{"formula": "amorphous InGaZnO_x (In/Ga/Zn molar ratio 2/1/2)", "case": "O atom (bonded to 1 In, 1 Ga and 1 Zn; 3.01 Å from the defect) at interstitial H (charge -1; as a hydroxyl; nearest metals Ga at 2.3 Å, Ga at 2.5 Å, Ga at 2.6 Å, Zn at 2.6 Å and In at 2.6 Å)", "xc": "LAK on r2SCAN geometries", "remark": "such values missed their lab check; a learned potential made the glass; metals trap two of the electrons, and in HSE06 such forms are almost never as stable as charge +1; includes a lasting rearrangement of the glass", "electric quadrupole coupling constant C_Q of the O-17 nucleus [MHz]": 3.62}
{"formula": "alpha-cristobalite SiO2 (101) surface carrying 4.9 × 10¹⁴ single silanols/cm²", "case": "band of the rock of CH3 bonded to Si (mixed with the antisymmetric Si-C stretch of CH3 bonded to Si; motion of the slab's own bonds; the 3rd highest in wavenumber of 3 such; 2 modes per cell) at the reacting site before the step O-SiMe3* + SiH2Cl2 → O-SiH2Cl* + SiMe3Cl (earlier: SiMe3(NMe2) binds at O-H and loses NMe2 as HNMe2), 1.6 nm² per periodic cell", "xc": "PBEsol", "remark": "not checked against measurements; less sure, as it couples to atoms that were held", "absolute IR intensity A per cell (E-field perpendicular to the surface) [km/mol]": 0.1}
{"formula": "single W adatom on Ta(110) with Sb in a quarter of its top layer", "xc": "PBEsol", "remark": "the same calculation in r2SCAN+rVV10 missed its lab check on metal adatoms; the adatom is metastable, as it's lower once it enters or rearranges the surface; the adatom is partly embedded, or the surface buckles under it; the added element's arrangement is assumed", "adatom adsorption energy, E_ads = E(slab+atom) − E(slab) − E(atom) [eV]": -6.584}
{"formula": "monoclinic HfO2", "sg": "P21/c", "case": "Ti on Hf's site next to interstitial N, charge -1, on the O site with 3 Hf at 2.04 to 2.14 Å", "xc": "r²SCAN", "remark": "such values missed their lab check", "initial-state ΔBE(O 1s) vs. defect-free crystal (single atom at r = 0.9 Å from defect center) [eV]": 1.16, "initial-state ΔBE(O 1s) vs. defect-free crystal (single atom at r = 2.2 Å from defect center) [eV]": -0.03, "initial-state ΔBE(O 1s) vs. defect-free crystal (single atom at r = 2.4 Å from defect center) [eV]": -0.62, "initial-state ΔBE(O 1s) vs. defect-free crystal (single atom at r = 2.6 Å from defect center) [eV]": -0.19, "initial-state ΔBE(O 1s) vs. defect-free crystal (single atom at r = 2.7 Å from defect center) [eV]": -0.34, "initial-state ΔBE(O 1s) vs. defect-free crystal (single atom at r = 2.9 Å from defect center) [eV]": -0.32}
{"formula": "amorphous ternary oxide containing indium and zinc in a mole ratio of 1 to 3", "case": "Zn atom (bonded to 5 O at 1.94 to 2.43 Å), melt-quench model no. 7, without defects", "xc": "r2SCAN with semicore states", "remark": "such values missed their lab check; a learned potential made the glass", "⁶⁷Zn quadrupole coupling constant (C_Q) [MHz]": 28.5}
{"formula": "amorphous InGaZnO_x (In/Ga/Zn molar ratio 1/4/1)", "case": "Ga atom (bonded to 5 O at 1.82 to 2.09 Å), melt-quench model no. 4, without defects", "xc": "LAK on r2SCAN geometries", "remark": "such values missed their lab check; a learned potential made the glass", "⁷¹Ga quadrupole coupling C_Q (eQV_zz/h) [MHz]": 20.0}
{"formula": "Hf(NMe2)4 adsorbed on AlN(10-10), with one OH on each top Al and one H on each top N", "case": "coverage 1.08 per nm², reacted: split into HfC6H18N3 (on O) and C2H7N (with H from the surface, unbound), 1 Hf-N bond opened", "xc": "r2SCAN+rVV10", "remark": "not checked against measurements; the surface is metastable, as it has a lower form; other products may be lower", "E_ads for reactive adsorption from the gas phase (negative if exothermic) [eV]": -2.54}
{"formula": "rutile GeO2", "sg": "P42/mnm, #136", "case": "vanadium incorporated on the germanium sublattice, lowest-energy structure taken separately for each charge", "xc": "HSE06", "remark": "not checked against measurements", "acceptor ionization energy (0/-1) [eV]": 2.71, "pressure derivative of the (0/-1) level position above the valence-band maximum [meV/GPa]": 20, "pressure coefficient of the (0/-1) transition level relative to the conduction band, as depth below the CBM [meV/GPa]": 33}
{"formula": "inward migration of atomic nitrogen at the (111) surface of molybdenum", "case": "weakest-bound of 5 N adatoms per supercell (9.7 atoms/nm²), from its preferred subsurface site in the top 2.15 Å to its preferred site 2.15 to 4.3 Å below the surface, others still adsorbed", "xc": "rev-vdW-DF2 + harmonic transition-state theory", "remark": "not checked against measurements; the layer reconstructs the surface, and other reconstructions may be lower; metastable, as a structure with one of the layer's atoms under the surface lies lower; a whole plane shifted sideways, so it may depend on the slab's size; a lower minimum on the outer side makes the barrier from there higher; the saddle leads to a state with another adatom moved", "log₁₀[k(200 °C)/s⁻¹]": -0.3, "log₁₀[k(300 °C)/s⁻¹]": 2.1, "log₁₀[k(400 °C)/s⁻¹]": 3.7}
{"formula": "amorphous ternary oxide containing indium and gallium in a mole ratio of 2 to 1", "case": "In atom (bonded to 5 O; to 6 O without the defect; 2.39 Å from the defect) at an O vacancy (charge 0; the missing O was bonded to 2 In and 1 Ga; nearest metals Ga at 1.5 Å, In at 1.9 Å, In at 2.4 Å, In at 3.2 Å and Ga at 3.3 Å)", "xc": "HSE06 on r2SCAN geometries", "remark": "such values missed their lab check, which had only other elements; a learned potential made the glass", "indium-115 quadrupolar coupling C_Q [MHz]": 167}
{"formula": "(0001)-oriented β-Si3N4 with 6.0 F per nm² and 6.0 NH per nm²", "case": "surface F atom (bonded to Si, and to Hf of the adsorbate; 0.1 Å below the adsorbate-free surface's top heavy atom) beside intact adsorbed HfF4, coverage = 0.67/nm2", "xc": "HSE06 ΔSCF on r2SCAN+rVV10 geometries", "remark": "its lab check passed, but had no case like this", "F 1s core-level binding energy (CLBE, from the surface's pre-adsorption vacuum level, aligned to one measured peak) [eV]": 692.80}
{"formula": "theta-Al2O3", "case": "(H_i + V_Al) complex, charge state -1, Cs symmetry", "xc": "PBEsol at r2SCAN's lattice", "length of the defect's H-O bond [Å]": 0.986, "H...O separation between the hydrogen of the defect and the closest acceptor it points towards [Å]": 2.1}
{"formula": "SiO2/Si0.75Ge0.25(110) interface with the Si0.75Ge0.25 strained to Si", "case": "Si dangling bond (backed by three Si, a centre of the Pb family) near the interface, 0.9 Å into the Si0.75Ge0.25 from interface 1, total charge 0, reaction: Si• + H2S → Si-SH + H", "xc": "HSE06", "remark": "one path at one site in one model; the bonds that change differ from those named; the released atom ends up bonded, not free; the products have a lower arrangement; not checked against measurements", "backward barrier [eV]": 0.49}
{"formula": "a Ga dangling bond (backed by three N) with added CH3 near the interface of Si3N4 on the polar faces of GaN", "case": "0.6 Å into the GaN from interface 1, the Ga face, (0001), of GaN against Si3N4", "xc": "HSE06", "remark": "one site in one model; its depth differs with its charge; this method missed its lab check", "Fermi contact coupling of 14N at the atom carrying the most spin, charge state +1 [MHz]": 25.9}
{"formula": "monoclinic ZrO2", "sg": "P21/c, #14", "case": "(N_O + Ge_Zr) complex, O site (3 × Zr, 2.05–2.16 Å), q = +3", "xc": "r²SCAN", "remark": "such values missed their lab check", "initial-state O 1s core-level binding-energy shift relative to the perfect crystal (single atom 1.9 Å from the defect center, lower value of the 2 inequivalent sites at that distance) [eV]": 2.18, "initial-state ΔE_B(O 1s) w.r.t. perfect crystal (one atom at r = 1.9 Å from defect center, higher-valued of 2 site types at this r) [eV]": 2.51, "initial-state O 1s core-level binding-energy shift relative to the perfect crystal (single atom 2.4 Å from the defect center, lower value of the 2 inequivalent sites at that distance) [eV]": 0.96, "initial-state ΔE_B(O 1s) w.r.t. perfect crystal (one atom at r = 2.4 Å from defect center, higher-valued of 2 site types at this r) [eV]": 1.06, "initial-state O 1s core-level binding-energy shift relative to the perfect crystal, averaged over 2 atoms 2.8 Å from the defect center [eV]": 1.07, "initial-state O 1s core-level binding-energy shift relative to the perfect crystal (single atom 3.1 Å from the defect center, lower value of the 2 inequivalent sites at that distance) [eV]": 0.59}
{"formula": "near-interfacial V_O defect with one N atom added, a-ZrO2 on a-Al2O3", "case": "within non-crystalline Al2O3, 0.1 Å from interface no. 1", "xc": "HSE06", "remark": "one site in one model; the defect moves or rebonds away from this site; includes a wider rearrangement of the stack; an unsure charge correction; its depth differs with its charge; this method missed its lab check", "defect level (+5/+2) above E_V of a-ZrO2 [eV]": 2.02}